{"formula": "Mg4Sc3Ag", "sg": "Im-3m", "xc": "SCAN", "remark": "doubtful: it includes the strain energy of another functional's geometry", "energy of mixing from MgSc and MgAg in the Pm-3m structure [meV/atom]": 65.36}
{"formula": "Mg2ScAg", "sg": "P4/mmm", "xc": "r2SCAN meta-GGA", "remark": "doubtful: the cell and its end members may not have kept one structure", "energy of mixing from MgSc and MgAg in the Pm-3m structure [meV/atom]": 28.55}